Q: What does SCAN+rVV10 give for TiZn3 (space group P63/mmc, hexagonal)?
A: The density of states within about 0.2 eV of the Fermi level is 0.452 states/eV per atom.